First-principles data

## orthorhombic NiCu3Ag3Zn (#38)
mBEEF results
remark: doubtful: it includes the strain energy of another functional's geometry
NiCu6Zn–NiAg6Zn mixing energy (P4/mmm endmembers as reference): 57.06 meV/atom